{"compound": "Zn2STe", "space_group": "P-4m2", "method": "GGA-PBEsol", "lowest optical phonon at the zone centre (negative if imaginary) [cm⁻¹]": 67.21}
{"compound": "tetragonal Hf3Ru2Cu", "space_group": "P4/mmm", "method": "GGA-PBEsol", "lowest optical phonon at the zone centre (negative if imaginary) [cm⁻¹]": 69.07}
{"compound": "trigonal MoTa4NbC6", "space_group": "P3m1", "method": "PET-MAD-S 1.6 (machine-learned potential)", "lowest optical phonon at the zone centre (negative if imaginary) [cm⁻¹]": 65.37}
{"compound": "Rb2TlI3", "space_group": "Immm", "method": "GGA-PBEsol", "lowest optical phonon at the zone centre (negative if imaginary) [cm⁻¹]": 23.53, "mean electronic relative permittivity": 3.705, "long-wavelength refractive index (mean over directions)": 1.925}
{"compound": "orthorhombic BaCaBeSb2", "space_group": "Cmc2_1", "method": "GGA-PBEsol", "lowest optical phonon at the zone centre (negative if imaginary) [cm⁻¹]": 53.90}
{"compound": "trigonal KLaSnF6", "space_group": "P3", "method": "GGA-PBEsol", "lowest optical phonon at the zone centre (negative if imaginary) [cm⁻¹]": 46.18, "mean electronic relative permittivity": 2.957, "long-wavelength refractive index (mean over directions)": 1.720, "birefringence (extraordinary less ordinary index)": 0.037}
{"compound": "AlB2N3", "space_group": "Cm", "system": "-2% uniaxial strain along [100]", "method": "r2SCAN+rVV10", "lowest optical phonon at the zone centre (negative if imaginary) [cm⁻¹]": 154.7, "mean lattice thermal conductivity at 300 K [W/(m K)]": 206.7, "mean lattice thermal conductivity at 300 K with a single isotope of each element [W/(m K)]": 217.1}
{"compound": "monoclinic CaSF", "space_group": "C2/m", "method": "HSE", "lowest optical phonon at the zone centre (negative if imaginary) [cm⁻¹]": 89.88}
{"compound": "trigonal FrCsAg2Te2", "space_group": "P-3m1", "method": "PET-MAD-S 1.6 (machine-learned potential)", "lowest optical phonon at the zone centre (negative if imaginary) [cm⁻¹]": 31.70}
{"compound": "γ-H2CdO2", "system": "(001) in-plane biaxial strain of +2%", "method": "GGA-PBEsol", "lowest optical phonon at the zone centre (negative if imaginary) [cm⁻¹]": 71.66, "mean electronic relative permittivity": 3.633, "long-wavelength refractive index (mean over directions)": 1.906, "observed": "unstrained H2CdO2 (P-3m1): refractive index 1.802 (at 589 nm, middle principal value)"}
{"compound": "tetragonal Zn3S2Te", "space_group": "I-4m2", "method": "GGA-PBEsol", "lowest optical phonon at the zone centre (negative if imaginary) [cm⁻¹]": 63.25}
{"compound": "trigonal SbNO", "space_group": "P3_2", "method": "r²SCAN", "lowest optical phonon at the zone centre (negative if imaginary) [cm⁻¹]": 111.5}
{"compound": "rhombohedral chromium silicon telluride (CrSiTe3)", "space_group": "R-3", "system": "uniaxial strain ∥ [1-100]: +0.8%", "method": "PET-OMat-S+D3(BJ) (machine-learned potential)", "lowest optical phonon at the zone centre (negative if imaginary) [cm⁻¹]": 81.76}
{"compound": "tetragonal ordered Hf1.5Zr0.5Sn", "space_group": "P-4m2", "system": "(001) in-plane biaxial strain of -1.5%", "method": "HSE", "lowest optical phonon at the zone centre (negative if imaginary) [cm⁻¹]": 66.85}
{"compound": "wurtzite cadmium sulfide", "space_group": "P6_3mc", "system": "uniaxial strain ∥ [1-100]: -1.5%", "method": "GGA-PBEsol", "lowest optical phonon at the zone centre (negative if imaginary) [cm⁻¹]": 41.25, "mean lattice thermal conductivity at 300 K [W/(m K)]": 13.20, "lattice thermal conductivity across the c axis at 300 K [W/(m K)]": 12.96, "lattice thermal conductivity along the c axis at 300 K [W/(m K)]": 13.69, "mean lattice thermal conductivity at 300 K with a single isotope of each element [W/(m K)]": 13.89, "observed": "unstrained CdS (P63mc): thermal conductivity 0.2 W/(cm K) (300 K), thermal conductivity 20 W/(m K) (along c, 300 K); unstrained CdS (greenockite, P63mc): thermal conductivity 14 W/(m K) (in the basal plane)"}
{"compound": "cubic In4BiSb3", "space_group": "P-43m", "system": "uniaxial strain ∥ [001]: +2.4%", "method": "LDA", "lowest optical phonon at the zone centre (negative if imaginary) [cm⁻¹]": 31.14}